Formula  Symmetry  System  Method  Remark  Result
Mo3Al  Pm-3n  disorder due to antisite defects, long-range order parameter S = 0.50, with 1 fully ordered and 0 fully disordered, static lattice, directionally averaged  PBEsol + Kubo-Greenwood  not checked against measurements  residual resistivity 106 μΩ cm
Rh65O35 with an amorphous structure  -  simulated melt quench, clamped nuclei  PBEsol + Kubo-Greenwood  the same calculation in r2SCAN missed its lab check on glasses; a learned potential made the glass  residual resistivity 142 μΩ cm
ZrSi2  Cmcm  randomly placed interstitial O atoms, 2.9 per 100 lattice sites, atoms at rest, averaged over directions  LDA + Kubo-Greenwood on PBEsol geometries  not checked against measurements; over 15% unsure, as the sampled cells differ; the extrapolation to zero broadening is over 20% unsure  residual resistivity 70.0 μΩ cm; residual resistivity per defect concentration 24 μΩ cm per % of sites
CuAl  C2/m  antisite disorder, long-range order parameter 0.00, where 1 is ordered and 0 random, atoms at rest, averaged over directions  LDA + Kubo-Greenwood on PBEsol geometries  not checked against measurements; the lattice partly rebuilt itself on relaxing; a cell changed shape, which a film might not allow; not fully relaxed  residual resistivity 54.6 μΩ cm
Ti54C36N10 with an amorphous structure  -  simulated melt quench, clamped nuclei  r2SCAN + Kubo-Greenwood on PBEsol geometries  this method missed its lab check on glasses; some light atoms bonded to each other; a learned potential made the glass  residual resistivity 246 μΩ cm
NiSi  Pnma  randomly placed interstitial O atoms, 12.0 per 100 lattice sites, atoms at rest, averaged over directions  r2SCAN + Kubo-Greenwood on PBEsol geometries  not checked against measurements; a cell changed shape, which a film might not allow; not fully relaxed  residual resistivity 172 μΩ cm; residual resistivity per defect concentration 14 μΩ cm per % of sites
TiSi2  Cmcm  randomly placed interstitial O atoms, 12.1 per 100 lattice sites, atoms at rest, averaged over directions  r2SCAN + Kubo-Greenwood on PBEsol geometries  not checked against measurements; a cell changed shape, which a film might not allow  residual resistivity 171 μΩ cm; residual resistivity per defect concentration 14 μΩ cm per % of sites
Ni2Si  Pnma  Ni lattice sites left vacant at random, c = 6.2/100 per lattice site, or 9% relative to Ni sites only, static ions, directional average  r2SCAN + Kubo-Greenwood on PBEsol geometries  not checked against measurements  residual resistivity 58.5 μΩ cm; residual resistivity per defect concentration 9.4 μΩ cm per % of sites
MoSi2  I4/mmm  Si lattice sites left vacant at random, c = 3.2/100 per lattice site, or 5% relative to Si sites only, static ions, directional average  LDA + Kubo-Greenwood on PBEsol geometries  not checked against measurements; the host has few or slow carriers, so it may be off severalfold  residual resistivity 138 μΩ cm; residual resistivity per defect concentration 43 μΩ cm per % of sites
Al5W with an amorphous structure  -  simulated melt quench, clamped nuclei  LDA + Kubo-Greenwood on PBEsol geometries  the same calculation in r2SCAN missed its lab check on glasses; a learned potential made the glass  residual resistivity 144 μΩ cm
PtSi  Pnma  randomly placed Si atoms on Pt sites, 3.0 per 100 lattice sites, or 6% of the Pt sites, atoms at rest, averaged over directions  LDA + Kubo-Greenwood on PBEsol geometries  not checked against measurements; the perfect host distorts too; part may come from the host's own distortion; many defects may have changed form on relaxing  residual resistivity 99.4 μΩ cm; residual resistivity per defect concentration 33 μΩ cm per % of sites
Al3Ta  I4/mmm  Ta lattice sites left vacant at random, DO22 structure, 6.2 defects/100 lattice sites = 25% of Ta positions, stationary atoms, avg. over all directions  PBEsol + Kubo-Greenwood  not checked against measurements; the true value may be far higher, owing to localization; the host has few or slow carriers, so it may be off severalfold; spin-orbit coupling, which is left out, would probably raise it  residual resistivity 290 μΩ cm; residual resistivity per defect concentration 46 μΩ cm per % of sites
NiAl  Pm-3m  antisite disorder, long-range order parameter 0.51, where 1 is ordered and 0 random, atoms at rest, averaged over directions  LDA + Kubo-Greenwood on PBEsol geometries  not checked against measurements; a cell changed shape, which a film might not allow  residual resistivity 68.3 μΩ cm
TaN  P-6m2  random distribution of H on the N sublattice, c = 2.9/100 per lattice site, or 6% relative to N sites only, static ions, directional average  LDA + Kubo-Greenwood on PBEsol geometries  not checked against measurements; unreliable and perhaps mostly an artifact, as the method gives even the perfect crystal a sizable resistivity; the host has few or slow carriers, so it may be off severalfold  residual resistivity 492 μΩ cm; residual resistivity per defect concentration 170 μΩ cm per % of sites
amorphous Rh2Si  -  melt-quenched, atoms at rest  PBEsol + Kubo-Greenwood  the same calculation in r2SCAN missed its lab check on glasses; a learned potential made the glass  residual resistivity 142 μΩ cm
Mo  Im-3m  hydrogen atoms inserted at random interstitial positions, defect-to-lattice-site ratio 12.0:100, frozen ions, orientationally averaged  PBEsol + Kubo-Greenwood  not checked against measurements  residual resistivity 9.6 μΩ cm; residual resistivity per defect concentration 0.80 μΩ cm per % of sites